Computed values

fcc Cu Σ9 (114)[1-10] symmetrical tilt grain boundary containing Ti, solute coverage 0.92 atoms/nm² by RPBE (remark: the same calculation in r2SCAN missed its lab check; a lower structure may exist) → minimum segregation energy over all sites, relative to the most stable bulk Cu site (negative if bound) -0.33 eV